Simulation summary

Compound & Symmetry & Theory & Mismatch between the filled Ru d states and palladium's [eV] \\
\hline
MoRuSn4 & P4/nbm & DFT (r2SCAN) & 0.39 \\